Formula, System, Functional, Remark, ⁶⁷Zn quadrupole coupling C_Q (eQV_zz/h) [MHz], Asymmetry ηQ of the quadrupole coupling tensor
amorphous In-Zn-O with In:Zn = 2:1, "Zn atom (with a share of the trapped electrons; neighbours O at 1.95, 1.99 and 2.13 Å; nearest metal In at 2.60 Å; 3.48 Å from the defect) at interstitial H (charge -1; as a hydroxyl; nearest metals Zn at 2.4 Å, In at 2.8 Å, In at 2.9 Å, In at 3.0 Å and In at 3.1 Å)", LAK on r2SCAN geometries, "such values missed their lab check; a learned potential made the glass; metals trap two of the electrons, and in HSE06 such forms are almost never as stable as charge +1", 29.3, 0.49
amorphous Ga-Zn-O with Ga:Zn = 1:5, "Zn atom (neighbours O at 1.90, 1.95 and 2.09 Å; H at 1.64 Å; nearest metal Zn at 2.92 Å; 1.64 Å from the defect) at an O vacancy holding one H (charge +1; as H on metal; the missing O was bonded to 5 Zn; nearest metals Zn at 1.9 Å, Zn at 2.3 Å, Zn at 2.3 Å, Zn at 2.4 Å and Zn at 2.7 Å)", HSE06 on r2SCAN geometries, such values missed their lab check; a learned potential made the glass, 26.8, 0.33